Computed values

| Formula | Symmetry | Method | Remark | E_f [eV/atom] |
|---|---|---|---|---|
| Zn₆HgCdTe₈ | P3m1 | PET-MAD-S 1.6 (machine-learned potential) | - | -0.53 |
| HfAu4 | I4/m | MACE-MPA-0 (machine-learned potential) | - | -0.39 |
| Ag₂NaLiI₄ | I4̄2m | r2SCAN+rVV10 | - | -1.00 |
| Zn₃HgS₄ | Cm | WC | - | -0.76 |
| Cd₂SSe | Cm | HSE06 hybrid DFT | - | -0.77 |
| SnTi₂S₃Se₃ | P3m1 | DFT-LDA | doubtful: it includes the strain energy of another functional's geometry | -0.97 |
| NaKPH | P3m1 | vdW-DF2 | - | -0.45 |
| Zr₃Mg | P6₃/mmc | DFT (PBEsol) | - | 0.04 |
| In₅AgLa | P4/mmm | r2SCAN meta-GGA | - | -0.36 |
| Au₅Pt | Cmmm | HSE06 hybrid DFT | - | 0.00 |
| MgNiZn | Imma | DFT (PBEsol) | - | -0.27 |
| La2Ta3NbIr4 | C222 | r2SCAN meta-GGA | - | -0.67 |
| ZnCd₇S₈ | P3m1 | DFT (PBEsol) | - | -0.65 |
| In₂AgNaS₂Te₂ | C2 | DFT (PBEsol) | - | -0.49 |
| RbAuH2 | R-3m | DFT (PBEsol) | - | -0.19 |
| AlGaScN₃ | Imm2 | LAK | doubtful: it includes the strain energy of another functional's geometry | -1.12 |